Calculated properties

formation of the SiBr2⁺/Cl⁻ ion pair in electron collisions with free SiClBr2 molecules
functional: ωB97M-V//ωB97X-D3(BJ)
remark: not checked against measurements
thermochemical threshold energy at 0 K: 8.44 eV

gas-phase dissociative electron attachment e⁻ + SiH3Me → SiH3⁻ + CH3
functional: CCSD(T)//ωB97X-D3(BJ)
remark: not checked against measurements
thermochemical threshold energy at 0 K: 2.36 eV

gas-phase dissociative ionization e⁻ + Ta(NtBu)(OH)2 → Ta(NtBu)(OH) + OH⁺ + 2 e⁻
functional: B2GP-PLYP-D3(BJ)//ωB97X-D3(BJ)
remark: not checked against measurements
thermochemical threshold energy at 0 K: 18.47 eV

gas-phase ion-pair formation e⁻ + CF3COMe → CF3CO⁻ + CH3⁺ + e⁻, parent molecule: 1,1,1-trifluoroacetone
functional: ωB97M-V//ωB97X-D3(BJ)
remark: not checked against measurements
thermochemical threshold energy at 0 K: 11.96 eV

gas-phase dissociative ionization e⁻ + MgCp(SMe) → Mg(SMe) + Cp⁺ + 2 e⁻
functional: ωB97M-V//ωB97X-D3(BJ)
remark: not checked against measurements
thermochemical threshold energy at 0 K: 11.93 eV

gas-phase dissociative electron attachment e⁻ + Ru(allyl)2 → Ru(allyl)⁻ + allyl
functional: CCSD(T)//ωB97X-D3(BJ)
remark: not checked against measurements; a ground state's spin is unsure; lacks the spin-orbit correction
thermochemical threshold energy at 0 K: 2.92 eV

gas-phase ion-pair formation e⁻ + Al(CH2tBu)Cl2 → Al(CH2tBu)Cl⁺ + Cl⁻ + e⁻
functional: B2GP-PLYP-D3(BJ)//ωB97X-D3(BJ)
remark: not checked against measurements
thermochemical threshold energy at 0 K: 7.92 eV

dissociative ionization of gaseous ZrI by electron impact to form Zr⁺ + I + 2 e⁻
functional: CCSD(T)//ωB97X-D3(BJ)
remark: not checked against measurements; includes a large, rough spin-orbit shift; a ground state's spin is unsure; an atom's spin-orbit lowering may be too small
thermochemical threshold energy at 0 K: 9.65 eV

gas-phase dissociative electron attachment e⁻ + Zr(MeCp)2Me → Zr(MeCp)Me⁻ + MeCp
functional: ωB97M-V//ωB97X-D3(BJ)
remark: not checked against measurements; a ground state's spin is unsure
thermochemical threshold energy at 0 K: 4.42 eV

gas-phase ion-pair formation e⁻ + Al(nBu)Cl2 → AlCl2⁻ + nBu⁺ (rearranged) + e⁻
functional: B2GP-PLYP-D3(BJ)//ωB97X-D3(BJ)
remark: not checked against measurements
thermochemical threshold energy at 0 K: 8.16 eV

gas-phase OH⁺ formation via e⁻ + ScI2(OH) → ScI2 + OH⁺ + 2e⁻
functional: ωB97M-V//ωB97X-D3(BJ)
remark: not checked against measurements; unsure, as CCSD(T) disagrees
thermochemical threshold energy at 0 K: 18.28 eV

electron-induced heterolysis BH2(SiH3) → BH2⁺ + SiH3⁻ in the gas phase
functional: PBE0-D3(BJ)//ωB97X-D3(BJ)
remark: not checked against measurements
thermochemical threshold energy at 0 K: 10.67 eV

the gas-phase dissociative ionization e⁻ + Ni(CO)2(NMe3) → Ni(CO)(NMe3)⁺ + CO + 2 e⁻
functional: r2SCAN-D4//ωB97X-D3(BJ)
remark: not checked against measurements; the double hybrid and the other functionals disagree
thermochemical threshold energy at 0 K: 8.29 eV

dissociation of an isolated AlCl3(CO) molecule into AlCl2(CO) and Cl⁻ upon capture of a free electron
functional: ωB97M-V//ωB97X-D3(BJ)
remark: not checked against measurements
thermochemical threshold energy at 0 K: 1.52 eV

gas-phase dissociative electron attachment e⁻ + MoO2Cl(OtBu) → MoO2Cl⁻ + OtBu
functional: r2SCAN-D4//ωB97X-D3(BJ)
remark: not checked against measurements; a ground state's spin is unsure
thermochemical threshold energy at 0 K: 2.06 eV

H-loss channel forming SiHFBr⁻ in DEA to gaseous SiH2FBr
functional: ωB97M-V//ωB97X-D3(BJ)
remark: not checked against measurements
thermochemical threshold energy at 0 K: 1.65 eV